Simulation summary

Q: What does r2SCAN give for tetragonal Fe2Rh5Cu [I4/mmm]?
A: The density is 10.79 g/cm^3, the average nearest-neighbour interatomic distance is 2.642 Å, the unit cell dimension a is 5.380 Å, the c-axis lattice parameter is 7.332 Å and the average Cu-site bond length (12 nearest neighbors) is 2.658 Å.

Q: What does r2SCAN+SOC give for monoclinic Cd2SnS3 [C2/c] (remark: doubtful: it includes the strain energy of another functional's geometry)?
A: The energy relative to the Immm ordering is -11.09 meV per atom.

Task: estimate the PET-OMat-S (machine-learned potential) result for orthorhombic TaWCu2Rh2 [Imm2].
Answer: ΔHf 0.02 eV/atom

Task: estimate the HSE06 result for monoclinic Cd3Sn2Se2Te3 [C2/m].
Answer: calculated band-gap energy 0.00 eV

Q: What does RPA@PBEsol give for TiMn2In [P4/mmm] (remark: doubtful: it includes the strain energy of another functional's geometry)?
A: The ΔHf is -0.06 eV/atom.

Task: estimate the MACE-MPA-0 (machine-learned potential) result for rhombohedral Sr3Ta2O8 [R-3m].
Answer: average volume per atom 16.5 Å³ per atom

Task: estimate the r2SCAN result for tetragonal Ti2MnIr2PdAl2 [P-4m2] (under biaxial strain of +2.4% in the (001) plane, other dimensions fixed) (remark: doubtful).
Answer: strain energy per atom 21.80 meV per atom

Q: What does MACE-MPA-0 (machine-learned potential) give for cubic CrRuFeAl [F-43m]?
A: The polycrystalline shear modulus in the Voigt-Reuss-Hill approximation is 83.04 GPa, the VRH-averaged elastic modulus E is 216.5 GPa, the C11 is 257.4 GPa, the C12 is 147.1 GPa, the C44 is 109.3 GPa and the VRH Poisson's ratio is 0.304.

Q: What does PET-OMat-S (machine-learned potential) give for cubic WPt3 [Pm-3n]?
A: The average volume per atom is 16.0 Å³ per atom.

Q: What does r2SCAN give for cubic NaAu3TiTe4 [P-43m]?
A: The average volume per atom is 30.2 Å³ per atom.

Task: estimate the r2SCAN-L result for TiZnBi [I4/mmm].
Answer: DOS near EF (about ±0.2 eV) 0.625 states/eV per atom

Task: estimate the SCAN+rVV10 result for C10H12N2 [Cc] (at 1 GPa) (remark: doubtful: the cell isn't fully relaxed).
Answer: calculated band-gap energy 2.83 eV

Q: What does MACE-MPA-0 (machine-learned potential) give for orthorhombic HfSi3C4 [Amm2] (remark: without LO-TO splitting)?
A: The highest phonon wavenumber at q = 0 (without LO–TO splitting) is 762 cm^-1.

Task: estimate the LDA (VWN) result for As2S3 [Pnma].
Answer: calculated direct band gap 1.054 eV
In the lab, As2S3 (phase not stated) shows a smallest direct gap of 2.9 eV (single crystal, optical absorption and reflectivity).

Task: estimate the r2SCAN result for ZrFe2Sn [Fm-3m] (remark: doubtful: a missing or small moment may come from starting with too little spin, or none).
Answer: ΔHf -0.04 eV/atom

Q: What does r2SCAN+D3(BJ) give for tetragonal LiAgIn2Se4 [I-4]?
A: The ΔHf is -0.78 eV/atom.

Q: What does PBEsol give for orthorhombic GaAlBP3 [Imm2] (at the lattice parameters of InAlBP3)?
A: The harmonic mean of the directional hole effective masses is 0.260 m0.

Task: estimate the r2SCAN result for tetragonal Hf4NbC4 [I4/m].
Answer: DOS near EF (about ±0.2 eV) 0.415 states/eV per atom

Q: What does rev-vdW-DF2 give for tetragonal tungsten diarsenide [I4/mcm]?
A: The ΔHf is 0.19 eV/atom.

Task: estimate the AM05 result for tetragonal NbNi2Al [P4/mmm].
Answer: DOS near EF (about ±0.2 eV) 0.680 states/eV per atom

Q: What does PBEsol give for rhombohedral Pt2Cu2Al [R-3m]?
A: The C33 is 327.6 GPa, the C44 is 48.90 GPa, the VRH Poisson's ratio is 0.343, the longitudinal wave speed cL in a polycrystal is 4.657 km/s, the aggregate shear-wave velocity VS is 2.278 km/s and the ΘD (elastic) is 319.1 K.

Task: estimate the LDA result for triclinic C9H7P3 [P-1].
Answer: me* 1.66 m0

Task: estimate the HSE06 result for orthorhombic TaSi3C4 [Amm2].
Answer: calculated band-gap energy 0.00 eV

Q: What does optPBE-vdW give for trigonal Zr2VS4Se2 [P3m1] (P = 2 GPa)?
A: The net spin moment is 0.10 μ_B/atom.